DFT results

At the DFT (r2SCAN) level, Tm5Mg24 (I-43m) shows an elastic constant (C11) of 86.5 GPa, an elastic constant (C12) of 21.0 GPa and an elastic constant (C44) of 19.7 GPa.
According to DFT (r2SCAN), Y<sub>2</sub>TiIr<sub>4</sub>Ge<sub>3</sub> (P-4m2) has an elastic constant (C11) of 228 GPa, an elastic constant (C12) of 145 GPa, an elastic constant (C13) of 137 GPa, an elastic constant (C33) of 262 GPa, an elastic constant (C44) of 41.1 GPa and an elastic constant (C66) of 85.1 GPa.
According to r²SCAN+U, CrTi2O5 (P-1) has an elastic constant (C45) of 8.1 GPa, an elastic constant (C46) of -2.3 GPa and an elastic constant (C56) of 0.3 GPa.
At the r²SCAN+rVV10 level, C8H23AgN2O5 (P-1, triclinic) shows an elastic constant (C45) of 0.1 GPa, an elastic constant (C46) of 1.1 GPa and an elastic constant (C56) of -0.7 GPa.